Calculated properties

When TiNi4Al5 (P4/mmm) is calculated with HSE12s, the near-Fermi-level density of states (DOS, window half-width ≈ 0.2 eV) is 0.353 states/eV per atom.
When a neutral Ag vacancy (site 3 of 3) in Ag6Zn6Sn (C2/m) (26-atom cell, from the pure elements) is calculated with hybrid DFT (HSE06) (remark: doubtful: it includes the strain energy of another functional's geometry), the formation enthalpy is 0.7 eV.
We ran hybrid DFT (HSE06) on Ta substituting for W in a sheet of WMoTe4 (1 in 6) and found that its calculated max. energy gap near EF is 1.261 eV and its calculated energy gap between occupied and unoccupied states is 0.000 eV.
When a neutral vacancy on the As sublattice (site 3 of 8) in In5Al3As8 (Cm) (32-atom cell) is calculated with mBEEF, the calculated energy gap between occupied and unoccupied states is 0.000 eV.
We ran DFT (PBEsol) on the (10-10) surface of ThNF (R-3m) (5.7 Å film) and found that its surface energy γ is 1.5 J m-2.
We ran DFT (r2SCAN) on Nb substituting for Zr (site 3 of 3) in HfZr5N5 (P-1) (1 in 15) and found that its substitutional energy is 1.2 eV.
When the (110) face of HfZrO4 (HZO) (I41/amd) (3.6 Å film) is calculated with DFT (LDA), the electron affinity is 2.6 eV.
When Ta substituting for Hf in Hf3VC4 (Pm-3m) (1 in 12) is calculated with HSE03, the near-Fermi-level density of states (DOS, window half-width ≈ 0.4 eV) is 0.242 states/eV per atom.
When the BaNiGa2 (11-20) surface (R-3m) (10.4 Å film) is calculated with DFT (r2SCAN) (remark: doubtful), the near-Fermi-level density of states (DOS, window half-width ≈ 0.2 eV) is 0.848 states/eV per atom.
We ran DFT (r2SCAN) on a freestanding sheet of Hf3V2S10 (C2/m) (2 layers) and found that its electron work function is 6.4 eV.
When a Se substitutional on P in MgPt5P (P4/mmm) (1 in 4) is calculated with SevenNet-0 (machine-learned potential), the substitutional energy is 2.0 eV.
When the (010) surface of Nb8Fe (Fmmm) (19.4 Å film) is calculated with DFT (r2SCAN), the average nearest-neighbor distance ⟨dNN⟩ is 2.669 Å, the film thickness measured between the outermost atomic centers is 18.01 Å and the shortest interatomic contact is 2.371 Å.
When the La6In2N (111) surface (Fm-3m) (17.5 Å film) is calculated with hybrid DFT (HSE06) (remark: doubtful: it includes the strain energy of another functional's geometry), the surface energy γ is 0.8 J m-2.
We ran HSE06+D3 on a freestanding sheet of AgCoCl3 (Cmc21) (1 layer) (remark: not the ground state) and found that its calculated bandgap energy is 3.4 eV.
When In4Ga3Sb7 (Imm2) is calculated with BEEF-vdW, the calculated energy gap between occupied and unoccupied states is 0.000 eV.
When PtCu2Al2 (P3m1) is calculated with BLYP (remark: doubtful: it includes the strain energy of another functional's geometry), the enthalpy of formation is -0.5 eV per atom.